{"formula": "Al9Tl3N2", "sg": "P-3m1", "xc": "HSE06", "lowest optical phonon at the zone centre (negative if imaginary) [cm⁻¹]": -182.5}
{"formula": "FeCo3Ni3", "sg": "I4mm", "xc": "r²SCAN", "lowest optical phonon at the zone centre (negative if imaginary) [cm⁻¹]": 88.64}
{"formula": "MgCd4STe4", "sg": "R3m", "xc": "PBEsol", "lowest optical phonon at the zone centre (negative if imaginary) [cm⁻¹]": 20.59}
{"formula": "Sr3CaS4", "sg": "P4/mmm", "xc": "PET-OMat-S+D3(BJ) (machine-learned potential)", "lowest optical phonon at the zone centre (negative if imaginary) [cm⁻¹]": 62.72}
{"formula": "Ag2UGe2", "sg": "I4/mmm", "xc": "SevenNet-0 (machine-learned potential)", "lowest optical phonon at the zone centre (negative if imaginary) [cm⁻¹]": 58.15}
{"formula": "VLaSe4", "sg": "I41/a", "xc": "PET-OMAD-S (machine-learned potential)", "lowest optical phonon at the zone centre (negative if imaginary) [cm⁻¹]": 35.38}
{"formula": "Ti4Mo3", "sg": "R-3m", "xc": "PBEsol", "lowest optical phonon at the zone centre (negative if imaginary) [cm⁻¹]": 88.03}
{"formula": "LiAu8", "sg": "I4/mmm", "xc": "PBEsol", "lowest optical phonon at the zone centre (negative if imaginary) [cm⁻¹]": 60.54}